Q: What does r2SCAN+rVV10 give for K₂MgPu₂Se₆ (space group No. 12)?
A: The mean Bader atomic volume of potassium is 22.2 Å3, the mean Bader atomic volume of magnesium is 6.4 Å3, the mean Bader atomic volume of plutonium is 19.9 Å3 and the mean Bader atomic volume of selenium is 38.9 Å3.

Q: What does r2SCAN+rVV10 give for the 119Sn Mössbauer spectrum of AuSnSe (space group Pnma)?
A: The Sn isomer shift δ (vs. CaSnO₃ or SnO₂) is 2.77 mm/s, the quadrupole splitting (QS) at the Sn site is 2.12 mm/s, the main component V_zz of the EFG tensor at Sn is -23.6 ×10²¹ V/m² and the electric field gradient asymmetry η at the tin nucleus is 0.72.

Q: What does r2SCAN give for NbMo₄Ir₅ (space group No. 123)?
A: The first-neighbor distance r(Mo–Ir) is 2.71 Å and the d_NN(Nb–Nb) is 2.77 Å.

Q: What does r2SCAN give for MnPtAl (space group No. 194)?
A: The reflectivity at 450 nm is 49 %, the reflectivity at 550 nm is 55 %, the reflectivity at 633 nm is 56 % and the reflectivity at 650 nm is 57 %.

Task: estimate the r2SCAN result for Nb₄GaSb₂ (space group No. 140).
Answer: ω_p 2.40 eV, root-mean-square Fermi velocity 3.55 ×10⁵ m/s, ρ_0λ product 34.4 ×10⁻¹⁶ Ω m², lowest Drude plasma frequency 1.61 eV, largest principal value of ω_p 3.47 eV and figure of merit ρλ along the optimal transport axis 18.4 ×10⁻¹⁶ Ω m²

Task: estimate the r2SCAN result for Y₃Mg₇Pt₄ (space group No. 12).
Answer: average Bader charge of Y 1.67 e, average Bader charge of Mg 1.32 e and average Bader charge of Pt -3.55 e

Q: What does r2SCAN give for Ca₂GaGe (space group No. 11)?
A: The elastic constant C11 is 89.9 GPa, the elastic constant C12 is 22.1 GPa, the elastic constant C13 is 26.1 GPa, the elastic constant C22 is 111 GPa, the elastic constant C23 is 22.3 GPa and the elastic constant C33 is 84.1 GPa.

Q: What does r2SCAN+rVV10 give for SrAl₂Se₄ (space group No. 66)?
A: The cell volume per atom is 26.5 Å³/atom.

Q: What does r2SCAN+rVV10 give for Y₅Bi₄Sb (space group No. 71)?
A: The computed bandgap is 0.00 eV.

Q: What does r2SCAN+U give for LiNiCo2F8 (space group Cmmm)?
A: The local magnetic moment on Ni is -1.73 Bohr magnetons and the local magnetic moment on Co is 2.90 Bohr magnetons.

Task: estimate the r2SCAN result for Ni12Cu2Si7 (space group P-6).
Answer: N(E_F) 0.33 per eV per atom

Q: What does r2SCAN give for TiAuZn (space group No. 187)?
A: The ε_2^inter(0.5 eV) is 56, the ε_2^inter(0.75 eV) is 32, the ε_2^inter(1 eV) is 31, the ε_2^inter(1.25 eV) is 34, the ε_2^inter(1.5 eV) is 29 and the ε_2^inter(2 eV) is 21.